DFT results

- (CH3)3CN adsorbed on Si-terminated hexagonal MoSi2(10-11): rev-vdW-DF2 shortest bond from adsorbate N to surface Si 1.85 Å, shortest bond from adsorbate N to surface Mo 2.27 Å, longest C-C bond length within the adsorbate 1.54 Å, C-N bond length within the adsorbate 1.52 Å
- HN(CH$_{3}$)$_{2}$ on the mixed nickel/silicon-terminated NiSi (111) surface: rev-vdW-DF2 shortest bond from adsorbate N to surface Si 1.98 Å, C-N bond length within the adsorbate 1.49 Å
- N$_{2}$H$_{4}$ + bare siloxane-terminated α-quartz SiO$_{2}$(0001) system, molecular adsorption, coverage 0.70 nm⁻²: r2SCAN+rVV10 shortest bond from adsorbate N to surface Si 2.09 Å, largest change in N-N bond length on adsorption 0.023 Å, largest change in N-H bond length on adsorption 0.008 Å
- HfCp(NMe2)3 adsorbed on bare CoSi2(111), ending in a Si-Co-Si trilayer, molecular adsorption, coverage 0.91 nm⁻²: r2SCAN+rVV10 shortest bond from adsorbate N to surface Si 1.88 Å, largest change in Hf-N bond length on adsorption 0.287 Å, largest change in Hf-C bond length on adsorption 0.169 Å, largest change in C-N bond length on adsorption 0.040 Å